{"compound": "Co6HfZr2Si6", "space_group": "Fmmm", "method": "DFT (PBEsol)", "formation energy [eV per atom]": -0.87}
{"compound": "MgAu5Al2", "space_group": "#65", "method": "DFT-LDA", "remark": "doubtful: it includes the strain energy of another functional's geometry", "formation energy [eV per atom]": -0.37}
{"compound": "CsRbCaCl4", "space_group": "I4mm", "method": "DFT (r2SCAN)", "formation energy [eV per atom]": -2.48}
{"compound": "HfAg3", "space_group": "P4/nmm", "method": "hybrid DFT (HSE06)", "remark": "doubtful: it includes the strain energy of another functional's geometry", "formation energy [eV per atom]": -0.02}
{"compound": "InGa4P4Sb", "space_group": "Imm2", "method": "hybrid DFT (HSE06)", "formation energy [eV per atom]": -0.38}
{"compound": "Cu4Zn2SnGeSe8", "space_group": "C2", "method": "MACE-MPA-0 (machine-learned potential)", "formation energy [eV per atom]": -0.38}
{"compound": "ZnTe", "space_group": "F-43m", "method": "DFT (r2SCAN)", "formation energy [eV per atom]": -0.57, "experiment": "formation enthalpy = -117.6 kJ/mol, or -0.6094 eV/atom"}
{"compound": "strontium metasilicate", "space_group": "#2", "method": "hybrid DFT (HSE06)", "remark": "doubtful: it includes the strain energy of another functional's geometry", "formation energy [eV per atom]": -3.15, "experiment": "SrSiO3 (C2/c): formation enthalpy = -1633.9 kJ/mol (298 K)"}
{"compound": "HfWN2", "space_group": "#174", "method": "hybrid DFT (HSE06)", "remark": "doubtful: it includes the strain energy of another functional's geometry", "formation energy [eV per atom]": -1.09}
{"compound": "YScAu2Ge2", "space_group": "P3m1", "method": "DFT (PBEsol)", "formation energy [eV per atom]": -0.85}
{"compound": "NaSr2Pb2B3N6", "space_group": "#69", "method": "DFT (r2SCAN)", "formation energy [eV per atom]": -0.72}
{"compound": "Mg4Sn3", "space_group": "#71", "method": "DFT (PBEsol)", "formation energy [eV per atom]": -0.16}
{"compound": "Ga2SnBi2", "space_group": "#139", "method": "hybrid DFT (HSE06)", "remark": "doubtful: it includes the strain energy of another functional's geometry", "formation energy [eV per atom]": 0.16}
{"compound": "GaInSe3", "space_group": "#36", "method": "SevenNet-0+D3(BJ) (machine-learned potential)", "formation energy [eV per atom]": -0.56}
{"compound": "TiIrRh", "space_group": "#13", "method": "DFT (PBEsol)", "formation energy [eV per atom]": -0.71}
{"compound": "VB3", "space_group": "C2/m", "method": "hybrid DFT (HSE06)", "formation energy [eV per atom]": -0.58}